Simulation summary

Formula & Space group & Method & Remark & Magnetization M [μB/atom] \\
\hline
Pb3La2Nd4O6 & I4/mmm & DFT (r2SCAN) & 4f moments left out & 0.00 \\
Ca$_{2}$Lu$_{2}$O$_{5}$ & C2/m, #12 & DFT (r2SCAN) & - & 0.00 \\
Mg2MnH7 & C2/c & DFT (PBE) & - & 0.00 \\
BeCO3 & Fddd & DFT (r2SCAN) & - & 0.00 \\
CsKS$_{3}$ & Cmc2$_{1}$, #36 & r2SCAN+rVV10 & - & 0.00 \\
LuMgNiAl$_{3}$ & Cmcm, #63 & DFT (PBE) & - & 0.00 \\
LaIr$_{2}$GaSn & P4/nmm, #129 & DFT (PBE) & - & 0.00 \\
LiYS$_{2}$ & R$\bar{3}$m, #166 & DFT (PBE) & - & 0.00 \\
LiFe$_{2}$SbO$_{6}$ & Fdd2, #43 & r2SCAN+U & - & 0.00 \\
CaSeO3 & Pnma & DFT (PBE) & - & 0.00 \\
RhPtBe$_{2}$ & Fm$\bar{3}$m, #225 & DFT (r2SCAN) & - & 0.00 \\
Zr$_{2}$Ir & I4/mcm, #140 & DFT (r2SCAN) & - & 0.00 \\
ordered Rb$_{0.5}$Na$_{0.5}$CuO$_{2}$ & P2$_{1}$/m, #11 & r2SCAN+rVV10 & - & 0.00 \\
β′-AgZn & - & DFT (r2SCAN) & - & 0.00 \\
ordered Ba$_{0.5}$Sr$_{0.5}$TcO$_{3}$ & P4/mmm, #123 & DFT (r2SCAN) & - & 0.00 \\
TiMn$_{2}$Pt$_{3}$Sb$_{3}$ & C222, #21 & DFT (r2SCAN) & - & 1.00 \\